First-principles data

With r²SCAN+rVV10, we obtain for a free-standing (100) film of 6 cation layers cut from non-polar orthorhombic (Pbcn) Hf0.5Zr0.5O2 (indexed on a 4.9 × 5.7 × 5.2 Å cell, Hf and Zr in alternate planes, at +1.5% biaxial strain, bare) (remark: not checked against measurements) a spacing between cation layers 1 and 2 (counted from the surface, mean of both faces) of 2.420 Å, a spacing between cation layers 2 and 3 (counted from the surface, mean of both faces) of 2.435 Å and a spacing between cation layers 3 and 4 (counted from the surface, mean of both faces) of 2.431 Å.
With r²SCAN+rVV10, we obtain for a t-HfO2 (100) slab in vacuum (P42/nmc, 8 cation layers) (indexed on a 3.6 × 3.6 × 5.2 Å cell, at -1.5% biaxial strain, bare) (remark: not checked against measurements; the film left that phase as it relaxed, and what it became depends on the search) a spacing between cation layers 1 and 2 (counted from the surface, mean of both faces) of 1.208 Å, a spacing between cation layers 2 and 3 (counted from the surface, mean of both faces) of 2.463 Å, a spacing between cation layers 3 and 4 (counted from the surface, mean of both faces) of 1.353 Å and a spacing between cation layers 4 and 5 (counted from the surface, mean of both faces) of 2.358 Å.